DFT results

LaScO3 [P3m1] was studied in MACE-MPA-0 (machine-learned potential) (remark: without LO-TO splitting), where its maximum zone-center phonon frequency (no LO-TO splitting) equals 560 cm^-1.